First-principles data

Within vdW-DF2, GaCl3 on the bare cobalt (0001) surface (coverage 1.19 per nm², reacted: split into GaCl (on Co) and 2 × Cl (on Co), 2 Ga-Cl bonds opened) (remark: the same calculation in r2SCAN+rVV10 missed its lab check; counts from the monomer, though the vapour can be largely dimers; other products may be lower) is found to have an E_ads for reactive adsorption from the gas phase (negative if exothermic) of -2.35 eV.
Within B2GP-PLYP-D3(BJ)//ωB97X-D3(BJ), the F⁻ + RuF2(NH2)⁺ ion-pair channel of gas-phase RuF3(NH2) under electron impact (remark: not checked against measurements; a ground state's spin is unsure; spin-contaminated) is found to have a thermodynamic threshold energy at 0 K of 9.15 eV.
A substitutional B impurity next to a substitutional Ga impurity (BSi–GaSi) in Si (charge-state-specific ground-state geometry) was studied in HSEsol, where its lowest principal value of the defect elastic dipole, q = -1, Fermi energy at the valence-band maximum (expansion positive) equals -12.2 eV, its second-largest principal value of the elastic dipole tensor P_ij at q = -1 with the Fermi level at the valence band edge (positive sign for expansion) equals -6.5 eV and its P_1 in the -1 charge state for E_F = E_v (elastic dipole principal values ordered P_1 ≥ P_2 ≥ P_3, positive for dilatation of the crystal) equals -6.5 eV.
an isolated pair of neutral Sc and Hg atoms (lowest electronic state found, relative to the separate atoms) was studied in scalar-relativistic r2SCAN (remark: not checked against measurements), where its energy relative to the separated atoms at R = 2.2 Å equals 1.335 eV, its energy relative to the separated atoms at R = 2.4 Å equals 0.391 eV, its energy relative to the separated atoms at R = 2.6 Å equals 0.014 eV and its energy relative to the separated atoms at R = 2.8 Å equals -0.147 eV.
the gas-phase dissociative ionization e⁻ + ZrClBr → ZrCl⁺ + Br + 2 e⁻ was studied in CCSD(T)//ωB97X-D3(BJ) (remark: not checked against measurements), where its thermodynamic threshold energy at 0 K equals 11.26 eV.
Within HSE06 ΔSCF on r2SCAN geometries, an O atom (neighbours Ga at 1.91 Å (which has 4 O), In at 2.14 Å (5 O), Zn at 2.20 Å (3 O), In at 2.21 Å (4 O); 2.54 Å from the defect) at an O vacancy holding one H (charge +1; as H on metal; the missing O was bonded to 1 In, 1 Ga and 2 Zn; nearest metals Zn at 1.7 Å, Zn at 1.9 Å, Ga at 2.2 Å, In at 2.5 Å and Zn at 3.1 Å) in InGaZnO4 in a low-density amorphous state at 4.75 g/cm³ (remark: not checked against measurements; a learned potential made the glass; without the cell's charged background, about 0.2 eV higher per unit of positive charge) is found to have an O 1s core-level binding energy shift relative to the O average in the defect-free film of 0.85 eV.
Within LDA, sphalerite-structure AlN:(Ca,Zr) with 25 at.% Ca and 25 at.% Zr relative to all cations (no applied stress, one SQS realization with cell contents Al24Ca12Zr12N48) (remark: not checked against measurements) is found to have an a of 4.684 Å.
Within r2SCAN+rVV10//rev-vdW-DF2, Al(CH3)2I_ads → Al(CH3)2_ads + I_ads on aluminum-terminated Al3Ti(110) (remark: the same calculation in rev-vdW-DF2 missed its lab check; an adsorbate has partly split; no saddle, as the path falls straight to the products; further bonds break past the saddle; the top lies below the separated reactants or products) is found to have an E_a along the proposed path (from the adsorbed reactant) of -0.11 eV.